Simulation summary

Task: estimate the PBEsol result for neutral copper at an interstitial site in TlRuTeO6 (P312) (supercell of 27 atoms).
Answer: largest shift of a host atom 0.137 Å

Task: estimate the r2SCAN result for a neutral silver self-interstitial in Y-Ag compound Y4Ag (I4/m) (supercell of 25 atoms).
Answer: largest shift of a host atom 0.401 Å

Task: estimate the PBEsol result for a neutral lanthanum self-interstitial in La-Pd-Bi compound LaPdBi2 (C2/m) (supercell of 32 atoms).
Answer: largest shift of a host atom 3.837 Å

Task: estimate the PBEsol result for a neutral iodine self-interstitial in AgCa2O6I (R3) (supercell of 30 atoms).
Answer: largest shift of a host atom 1.516 Å

Q: What does r2SCAN give for a neutral gold self-interstitial in Sr2Au2Sb (strontium gold antimonide) (C2/m) (supercell of 30 atoms)?
A: The largest shift of a host atom is 0.957 Å.

Task: estimate the r2SCAN result for a neutral Ca interstitial in Ca2HfPt7P3 (I-4m2) (26-atom cell) (remark: doubtful: the result may have an error that comes from the set-up or the analysis).
Answer: largest shift of a host atom 2.525 Å

Q: What does HSE06 give for a neutral fluorine self-interstitial in FrRuF6 (francium ruthenium fluoride) (R-3m) (supercell of 24 atoms)?
A: The largest shift of a host atom is 0.567 Å.

Task: estimate the r2SCAN result for neutral nitrogen at an interstitial site in Sr-Ca-Al compound Sr3CaAl8 (P3m1) (supercell of 36 atoms).
Answer: largest shift of a host atom 0.178 Å

Task: estimate the r2SCAN result for a neutral iodine self-interstitial in InBi2Se4I (C2/m) (supercell of 24 atoms).
Answer: largest shift of a host atom 1.750 Å

Task: estimate the r2SCAN result for a neutral nickel self-interstitial in Ir3PtNi4Si8 (iridium platinum nickel silicide) (Pm) (supercell of 32 atoms) (remark: doubtful: the result may have an error that comes from the set-up or the analysis).
Answer: largest shift of a host atom 2.215 Å

Q: What does r2SCAN give for a neutral Se interstitial in Y5SiSe4 (I4/m) (30-atom cell)?
A: The largest shift of a host atom is 0.358 Å.

Task: estimate the r2SCAN result for a neutral vanadium vacancy defect (14-fold site) in V6Al2C (vanadium aluminum carbide) (Immm) (supercell of 36 atoms).
Answer: largest shift of a host atom 0.177 Å